First-principles data

PtPdGe2 [Pmc21] was studied in GGA-PBE, where its density of states within about 0.2 eV of the Fermi level equals 0.264 states/eV per atom. The (1 1 0) face of rock-salt zirconium nitride (6.4 Å slab) was studied in DFT-LDA, where its density of states within about 0.2 eV of the Fermi level equals 0.430 states/eV per atom.